Simulation summary

| Crystal | Space group | Theory | Formation enthalpy [eV/atom] |
|---|---|---|---|
| Mg3Ag13 | P4mm | PET-OMAD-S (machine-learned potential) | -0.13 |
| tetragonal HfTi₂N₃ | I4/mmm | PBE | -1.73 |